| crystal | space group | case | functional | remark | calculated absorber energy bandgap (E_g) in the photodiode [eV] |
|---|---|---|---|---|---|
| Hf3O3N2 | Cmcm | wavelength: 248, thickness: 2000, diameter: 50, bias: 3, gap: HSE06, bands: semilocal | HSE06, with r2SCAN's spin-orbit correction | - | 4.57 |
| Ga2PbO5 | Cmcm | wavelength: 355, thickness: 2000, diameter: 80, bias: 5, gap: HSE06, bands: semilocal, permittivity: 15 | HSE06, with r2SCAN's spin-orbit correction | with an input set by hand | 2.36 |
| ordered inverse spinel magnesium indate | P4122 | wavelength: 266, thickness: 1200, diameter: 40, bias: 3, gap: HSE06, bands: semilocal | HSE06, with r2SCAN's spin-orbit correction | - | 3.05 |
| Al32O47 | C2 | wavelength: 193, thickness: 2000, diameter: 50, bias: 3, gap: HSE06, bands: semilocal | HSE06, without spin-orbit coupling | - | 5.33 |
| CsGeCl3 | I-43m | wavelength: 430, thickness: 500, diameter: 20, bias: 1.2, gap: HSE06, bands: semilocal | HSE06, with r2SCAN's spin-orbit correction | - | 2.19 |
| In4Sc2Na3K3O12 | C2/m | wavelength: 248, thickness: 2000, diameter: 50, bias: 3, gap: HSE06, bands: semilocal | HSE06, with r2SCAN's spin-orbit correction | - | 4.24 |
| hafnium dioxide | Pbca | wavelength: 213, thickness: 1200, diameter: 40, bias: 3, gap: HSE06, bands: semilocal | HSE06, with r2SCAN's spin-orbit correction | - | 5.65 |
| Y2GaSbO7 | Imma | wavelength: 248, thickness: 2000, diameter: 50, bias: 3, gap: HSE06, bands: semilocal, shift: -0.8 | HSE06, with r2SCAN's spin-orbit correction and a shift set by hand | with an input set by hand | 3.55 |
| Se8S | C2 | wavelength: 580, thickness: 500, diameter: 5, bias: 0, gap: HSE06, bands: semilocal, shift: 0.2 | HSE06, with r2SCAN's spin-orbit correction and a shift set by hand | with an input set by hand | 1.70 |
| SiCH3 | P-3 | wavelength: 355, thickness: 2000, diameter: 50, bias: 3, gap: HSE06, bands: semilocal | HSE06, without spin-orbit coupling | - | 2.26 |
| HgTl2S4 | I-4 | wavelength: 940, thickness: 800, diameter: 10, bias: 2.8, gap: HSE06, bands: hse06 | HSE06, with r2SCAN's spin-orbit correction | - | 1.13 |
| rock-salt CaO | Fm-3m | wavelength: 157, thickness: 2000, diameter: 50, bias: 3, gap: G0W0, bands: semilocal | G₀W₀@r2SCAN, without spin-orbit coupling | - | 6.45 |
| SnSr3S4 | R3m | wavelength: 580, thickness: 500, diameter: 5, bias: 0, gap: HSE06, bands: semilocal | HSE06, with r2SCAN's spin-orbit correction | - | 1.40 |
| Te2Se | C2 | wavelength: 940, thickness: 600, diameter: 5, bias: 1.2, gap: HSE06, bands: hse06 | HSE06, with r2SCAN's spin-orbit correction | - | 0.73 |
| TmKO2 | R-3m | wavelength: 213, thickness: 1200, diameter: 40, bias: 3, gap: HSE06, bands: semilocal, hole mobility: 2.5 | HSE06, without spin-orbit coupling | with an input set by hand; 4f levels left out | 5.66 |
| Cd4Ge3SiAs8 | P-4 | wavelength: 850, thickness: 800, diameter: 10, bias: 2.8, gap: HSE06, bands: hse06 | HSE06, with r2SCAN's spin-orbit correction | - | 0.71 |
| magnesium germanium diarsenide | I-42d | wavelength: 670, thickness: 2500, diameter: 30, bias: 5, gap: HSE06, bands: semilocal | HSE06, with r2SCAN's spin-orbit correction | - | 1.52 |
| MgBi2O2F4 | P21/c | wavelength: 248, thickness: 2000, diameter: 80, bias: 5, gap: HSE06, bands: semilocal | HSE06, with r2SCAN's spin-orbit correction | - | 3.92 |
| AuCoO2 | P63/mmc | - | HSE06, with r2SCAN's spin-orbit correction | - | 1.29 |
| rock-salt YN | Fm-3m | - | HSE06, with r2SCAN's spin-orbit correction | - | 1.06 |
| Y2CS | P63/mmc | - | HSE06, with r2SCAN's spin-orbit correction | - | 0.56 |
| Mg2TlSbO6 | P-1 | - | HSE06, with r2SCAN's spin-orbit correction | - | 2.83 |
| Zn2Cd2BaSe5 | P-4m2 | wavelength: 355, thickness: 2000, diameter: 80, bias: 5, gap: HSE06, bands: semilocal | HSE06, with r2SCAN's spin-orbit correction | - | 2.11 |
| spinel cadmium aluminum oxide | - | wavelength: 213, thickness: 1000, diameter: 30, bias: 2, gap: HSE06, bands: semilocal | HSE06, with r2SCAN's spin-orbit correction | - | 4.49 |
| In3As2P | I-4m2 | wavelength: 850, thickness: 1500, diameter: 30, bias: 3, gap: HSE06, bands: hse06 | HSE06, with r2SCAN's spin-orbit correction | - | 0.64 |
| Ba4SrO5 | I4/m | wavelength: 248, thickness: 2000, diameter: 80, bias: 5, gap: HSE06, bands: semilocal | HSE06, with r2SCAN's spin-orbit correction | - | 3.44 |
| lanthanum gallium garnet | Pm | - | HSE06, with r2SCAN's spin-orbit correction | - | 4.49 |
| AgLiCl2 | R-3m | wavelength: 193, thickness: 2000, diameter: 80, bias: 5, gap: HSE06, bands: semilocal | HSE06, with r2SCAN's spin-orbit correction | - | 4.08 |
| CdHgSi2As4 | I-4 | wavelength: 940, thickness: 600, diameter: 5, bias: 1.2, gap: HSE06, bands: hse06 | HSE06, with r2SCAN's spin-orbit correction | - | 0.92 |
| Y16O21N2 | P1 | wavelength: 266, thickness: 1000, diameter: 30, bias: 2, gap: HSE06, bands: semilocal | HSE06, with r2SCAN's spin-orbit correction | - | 3.16 |
| CuBS2 | Pca21 | wavelength: 355, thickness: 2000, diameter: 80, bias: 5, gap: HSE06, bands: semilocal | HSE06, without spin-orbit coupling | - | 3.10 |
| Zn3TeO6 | R-3 | wavelength: 193, thickness: 1200, diameter: 40, bias: 3, gap: HSE06, bands: semilocal | HSE06, with r2SCAN's spin-orbit correction | - | 3.34 |